Calculated properties

[DFT-HSE06] MgO (Fm-3m), P on O's site, charge 0, spin 1/2, about D3d symmetry, nucleus: O with 6 Mg at 2.09 to 2.18 Å, 3.01 Å from the atom with the most spin, mean of 6 alike: isotropic part of the ¹⁷O hyperfine tensor = -17.4 MHz, ¹⁷O anisotropic HFCC A_aniso (A∥ = A_iso + 2A_aniso) = -6.70 MHz, ¹⁷O quadrupole coupling constant = -0.51 MHz, EFG asymmetry parameter η = 0.27, Voronoi spin population of the atom = 0.041 electrons, Ns↑ − Ns↓ in the atom's PAW sphere = 0.002 electrons
[DD-PBE0 on HSE06 geometries] low quartz (SiO2), Si interstitial (Si_i), charge +3, spin 1/2, about C1 symmetry, nucleus: O with 3 Si at 1.71 to 1.77 Å, 1.77 Å from the atom with the most spin (remark: this charge is never the stable one): isotropic part of the ¹⁷O hyperfine tensor = -78.1 MHz, ¹⁷O anisotropic HFCC A_aniso (A∥ = A_iso + 2A_aniso) = -10.4 MHz, ¹⁷O quadrupole coupling constant = 6.00 MHz, Voronoi spin population of the atom = 0.067 electrons
[DD-PBE0 on HSE06 geometries] baddeleyite-type HfO2, interstitial Co atom (Co_i), charge +2, spin 1/2, about Ci symmetry, nucleus: O with 1 Co at 1.87 Å and 3 Hf at 2.14 to 2.19 Å, 1.87 Å from the atom with the most spin, mean of 2 alike: isotropic part of the ¹⁷O hyperfine tensor = -0.75 MHz, ¹⁷O anisotropic HFCC A_aniso (A∥ = A_iso + 2A_aniso) = -2.71 MHz, ¹⁷O quadrupole coupling constant = -3.63 MHz, Voronoi spin population of the atom = -0.007 electrons
[PBEsol on HSE06 geometries] wurtzite ZnO (P63mc), Ag on Zn's site, charge 0, spin 1/2, about C3v symmetry, nucleus: O with 3 Zn at 1.93 to 1.95 Å and 1 Ag at 2.21 Å, 2.21 Å from the atom with the most spin, mean of 3 alike: isotropic part of the ¹⁷O hyperfine tensor = -5.04 MHz, ¹⁷O anisotropic HFCC A_aniso (A∥ = A_iso + 2A_aniso) = -9.68 MHz, ¹⁷O quadrupole coupling constant = 1.10 MHz, Voronoi spin population of the atom = 0.071 electrons
[DD-PBE0 on HSE06 geometries] bixbyite In2O3 (Ia-3), vacancy of In, charge +1, spin 1, on the In site with 6 O at a mean 2.19 Å, about C1 symmetry, nucleus: O with 3 In at 2.17 to 2.29 Å, with the most spin (remark: a lower, rearranged state exists; the state is in doubt): isotropic part of the ¹⁷O hyperfine tensor = -23.3 MHz, ¹⁷O anisotropic HFCC A_aniso (A∥ = A_iso + 2A_aniso) = -65.0 MHz, ¹⁷O quadrupole coupling constant = -14.4 MHz, Voronoi spin population of the atom = 0.903 electrons
[DD-PBE0 on HSE06 geometries] ordered Hf0.5Zr0.5O2 (Pc), Fe substituting for Hf (Fe_Hf), polar orthorhombic phase, Hf and Zr in alternate (001) planes, charge +2, spin 2, about C1 symmetry, nucleus: O with 1 Fe at 1.87 Å, 1 Hf at 2.14 Å and 2 Zr at 2.16 to 2.35 Å, 1.87 Å from the atom with the most spin (remark: a lower, rearranged state exists; the ground state is unsure): isotropic part of the ¹⁷O hyperfine tensor = -0.40 MHz, ¹⁷O anisotropic HFCC A_aniso (A∥ = A_iso + 2A_aniso) = 3.23 MHz, ¹⁷O quadrupole coupling constant = -5.04 MHz, Voronoi spin population of the atom = -0.043 electrons
[DD-PBE0 on HSE06 geometries] sinoite (Si2N2O), F substituting for O neighboring a vacancy on the Si sublattice (F_O–V_Si), charge -1, spin 1, about C1 symmetry, nucleus: O with 2 Si at 1.62 to 1.63 Å, 5.27 Å from the atom with the most spin: isotropic part of the ¹⁷O hyperfine tensor = -1.96 MHz, ¹⁷O anisotropic HFCC A_aniso (A∥ = A_iso + 2A_aniso) = -1.16 MHz, ¹⁷O quadrupole coupling constant = -5.36 MHz, Voronoi spin population of the atom = 0.011 electrons
[r²SCAN on HSE06 geometries] InGaZnO4 (P2/m), Sn on In's site next to Zn on Ga's site, Ga and Zn ordered in rows, charge +1, spin 1/2, on the In site with 6 O at a mean 2.19 Å, about Cs symmetry, nucleus: O with 3 Zn at 1.97 to 1.98 Å and 1 Ga at 2.00 Å, 2.61 Å from the atom with the most spin (remark: in a test radical the isotropic part was over 25% off the all-electron value): isotropic part of the ¹⁷O hyperfine tensor = -13.4 MHz, ¹⁷O anisotropic HFCC A_aniso (A∥ = A_iso + 2A_aniso) = -17.0 MHz